DFT results

Within HSE06, Ga6As5Sb (Cm, no. 8) is found to have an average distance d_avg from As to the 4 nearest atoms of 2.483 angstrom.
Ag2ZnSiTe4 (I-42m, no. 121) was studied in HSE06, where its calculated maximum gap around the Fermi energy equals 0.942 eV and its calculated HOMO-LUMO gap equals 0.942 eV.
ScPd2In2 (0001) (P-3m1, no. 164) (5.5 Å thick film) was studied in WC, where its calculated band gap Eg equals 0.00 eV.
Within PBEsol, W substituting for Mo in SnMoO4 (I41md) (1 in 4) (remark: not the ground state) is found to have a substitution energy E_sub of -0.08 eV.
La4GaSb (100) (C2/c, no. 15) (4.1 Å thick film) was studied in BLYP, where its surface energy equals 0.78 J m⁻².
Cd2OSe (I-42d, no. 122) was studied in SevenNet-0+D3(BJ) (machine-learned potential), where its formation energy per atom equals -0.76 eV/atom.
orthorhombic BaVS3 (110) (5.7 Å thick film) was studied in PBEsol, where its E_vac − EF equals 3.41 eV.
Within SevenNet-l3i5 (machine-learned potential), Mg_Cu in CuHg2GaTe4 (I-4, no. 82) (1-in-5 replacement) is found to have a substitution energy E_sub of -1.25 eV.
Within mTASK, Mo_Pd^0 (next to 2 Mg, 2 Mo and 8 Pd) in MgMoPd6 (P4/mmm, no. 123) (32-site supercell) is found to have a density of states N(E) averaged over approximately EF ± 0.4 eV of 0.529 states/eV per atom.
Within PBEsol, Sc4AgCu (P4/mmm) is found to have a C13 of 62.73 GPa, a C33 of 94.83 GPa, a C44 of 47.39 GPa, a largest local magnetic moment (spin contribution) of 0.277 μ_B, a ν_VRH of 0.309 and a polycrystalline longitudinal sound velocity of 4.907 km/s.
Within EAM (force field), CoNi5 (P2/m) is found to have a cell volume per atom of 11.2 Å3/atom.
Cl_O in Ca4PtBiO (I4mm, no. 107) (1-in-5 replacement) was studied in PBEsol, where its density of states N(E) averaged over approximately EF ± 0.4 eV equals 0.337 states/eV per atom.